crystal, space group, case, functional, remark, result
Cs2CdSe2O6, R-3m, -0.75% biaxial strain in the (10-10) plane, LDA, -, hole effective mass m_h* harmonically averaged over directions 1.711 m_0; strain energy E_s 0.701 meV atom⁻¹; average of the two in-plane principal stresses (tension taken as positive) -0.683 GPa
Zn3SrO4, "R-3m, rhombohedral", -, rigid-ion Morse (force field), without LO-TO splitting, highest Γ-point phonon frequency 663 cm⁻¹
Ti4GeSi7, "C2, monoclinic", shear strain of +2.4% between the [001] and [010] directions, r2SCAN, -, average nearest-neighbor distance 2.527 Å; minimum distance from Si to its nearest neighbors 2.487 Å; longest Si bond length in the first coordination shell 3.272 Å
Hg8S7Se, P3m1, -, Stillinger-Weber (force field), -, mean atomic volume 25.5 Å^3/atom
Si3GeO8, "C2, monoclinic", constrained to the SnSi3O8 lattice, PBEsol, -, computed minimum vertical band gap 4.754 eV
HfZr2SiO8, P2/m, on the lattice of HfZr2TiO8, rSCAN, doubtful, hole effective mass m_h* harmonically averaged over directions 0.857 m_0
Zr2GeSiO8, "I-4, tetragonal", -, PBEsol, doubtful, electron band mass 1.60 m_0
W3MoGe3Si5, P4mm, +2.4% biaxial strain in the (001) plane, PBEsol, -, strain component in the direction normal to (001) -0.925 %